Simulation summary

crystal; symmetry; case; functional; remark; result
m-hafnium dioxide; -; point defect Ag_Hf, charge -2, spin 1/2, about C1 symmetry, nucleus: O with 2 Hf at 1.97 to 2.07 Å and 1 Ag at 2.07 Å, 2.07 Å from the atom with the most spin; DD-PBE0 on HSE06 geometries; -; "a_iso(¹⁷O) -54.9 MHz; ¹⁷O anisotropic HFCC A_aniso (A∥ = A_iso + 2A_aniso) -18.2 MHz; ¹⁷O quadrupole coupling constant -2.99 MHz; N↑ − N↓ in the atom's Voronoi cell 0.107 electrons"
monoclinic ZrO2; P21/c; Sc on Zr's site, charge +1, spin 1, about C1 symmetry, nucleus: O with 3 Zr at 2.05 to 2.22 Å, 4.08 Å from the atom with the most spin; HSE; a lower, rearranged state exists; "a_iso(¹⁷O) -9.28 MHz; ¹⁷O anisotropic HFCC A_aniso (A∥ = A_iso + 2A_aniso) -8.19 MHz; ¹⁷O quadrupole coupling constant -1.99 MHz; η 0.69; N↑ − N↓ in the atom's Voronoi cell 0.095 electrons; local s-channel spin population (PAW-sphere projection) 0.003 electrons"
α-aluminium oxide; -; Ga_Al-Hf_Al complex, charge 0, spin 1/2, about C3 symmetry, nucleus: O with 4 Al at 1.86 to 1.99 Å, 4.95 Å from the atom with the most spin, mean of 3 alike; r2SCAN on HSE06 geometries; "this charge is never the stable one; in a test radical the isotropic part was over 25% off the all-electron value"; "a_iso(¹⁷O) -4.18 MHz; ¹⁷O anisotropic HFCC A_aniso (A∥ = A_iso + 2A_aniso) -0.73 MHz"